DFT results

crystal	space group	system	theory	remark	result
orthorhombic Cu2GeSe3	Imm2	+0.5% biaxial strain in the (010) plane	GGA-PBEsol	-	min. optical phonon freq. at Γ (imag. as negative) 52.66 cm-1
Al3Co2	P-3m1	-	r²SCAN	-	min. optical phonon freq. at Γ (imag. as negative) 207.2 cm-1
Ga4P2AsSb	P3m1	uniaxial strain ε = -1% along [1-100]	PET-OMat-S (machine-learned potential)	-	min. optical phonon freq. at Γ (imag. as negative) 39.60 cm-1
Ge5Si2C	Cmm2	at p = 8 GPa	GGA-PBEsol	-	min. optical phonon freq. at Γ (imag. as negative) 68.70 cm-1
Hf2GeN4	I-42d	uniaxial strain ε = -2.4% along [001]	GGA-PBEsol	-	min. optical phonon freq. at Γ (imag. as negative) 75.88 cm-1; ε∞ (isotropic average) 7.887; n∞ (orientational average) 2.808; extraordinary minus ordinary refractive index 0.093
cubic double perovskite Sr2AlNbO6	-	(110) in-plane biaxial strain of +0.5%	GGA-PBEsol	-	min. optical phonon freq. at Γ (imag. as negative) -51.30 cm-1; ε∞ (isotropic average) 4.639; n∞ (orientational average) 2.154
Ca5VO6	C2/m	+2% uniaxial strain along [010]	MACE-MPA-0 (machine-learned potential)	not the ground state	min. optical phonon freq. at Γ (imag. as negative) 173.0 cm-1
YHf2N3	P-3m1	uniaxial strain ε = +1% along [0001]	HSE	-	min. optical phonon freq. at Γ (imag. as negative) 101.9 cm-1
NaRb2TlF6	R-3	(0001) in-plane biaxial strain of -1.5%	GGA-PBEsol	-	min. optical phonon freq. at Γ (imag. as negative) -37.84 cm-1; ε∞ (isotropic average) 2.319; n∞ (orientational average) 1.523; extraordinary minus ordinary refractive index -0.001
SrCaNCl	P-6m2	-	r2SCAN+D4	-	min. optical phonon freq. at Γ (imag. as negative) 51.85 cm-1; ε∞ (isotropic average) 4.303; n∞ (orientational average) 2.074; extraordinary minus ordinary refractive index -0.093
InGa3N3As	Cm	-	GGA-PBEsol	-	min. optical phonon freq. at Γ (imag. as negative) 70.18 cm-1
Li2Nb2Se3S	P3m1	uniaxial strain ε = -3% along [11-20]	HSE	-	min. optical phonon freq. at Γ (imag. as negative) 47.32 cm-1
zinc blende BeSe	F-43m	(111) in-plane biaxial strain of +2.4%	GFN1-xTB (tight binding)	-	min. optical phonon freq. at Γ (imag. as negative) 515.7 cm-1
AgCuIn2Te4	I-42m	-	DFT-LDA	-	min. optical phonon freq. at Γ (imag. as negative) 35.02 cm-1
Li2ZnSiS2Te2	C2	-	GGA-PBEsol	-	min. optical phonon freq. at Γ (imag. as negative) 65.95 cm-1; ε∞ (isotropic average) 6.562; n∞ (orientational average) 2.562
HfTi2S6	P-31m	-1.5% biaxial strain in the (0001) plane	PET-MAD-S 1.6+D3(BJ) (machine-learned potential)	-	min. optical phonon freq. at Γ (imag. as negative) 79.65 cm-1
Co2NiIn2	R3m	-	GGA-PBEsol	-	min. optical phonon freq. at Γ (imag. as negative) 100.1 cm-1
MnCo2Ge	Fm-3m	-	GGA-PBEsol	-	min. optical phonon freq. at Γ (imag. as negative) 223.6 cm-1
LuWO4	P2/c	+1.6% biaxial strain in the (010) plane	MACE-MPA-0 (machine-learned potential)	-	min. optical phonon freq. at Γ (imag. as negative) 76.25 cm-1
PdPb2	I4/mcm	-	GGA-PBEsol	-	min. optical phonon freq. at Γ (imag. as negative) 55.29 cm-1
Y2C electride	R-3m	+3% shear strain between [11-20] and [1-100]	r²SCAN	-	min. optical phonon freq. at Γ (imag. as negative) 128.4 cm-1
Cu2ZnCl4	P-42m	-	r2SCAN+D3(BJ)	-	min. optical phonon freq. at Γ (imag. as negative) 45.51 cm-1; ε∞ (isotropic average) 3.730; n∞ (orientational average) 1.931
CuAlTe2	I-42d	-2.4% biaxial strain in the (001) plane	HSE	-	min. optical phonon freq. at Γ (imag. as negative) 57.59 cm-1
KLaSi2O6	Fm-3m	-	r2SCAN+D3(BJ)	-	min. optical phonon freq. at Γ (imag. as negative) 199.6 cm-1; ε∞ (isotropic average) 3.991; n∞ (orientational average) 1.998; extraordinary minus ordinary refractive index 0.000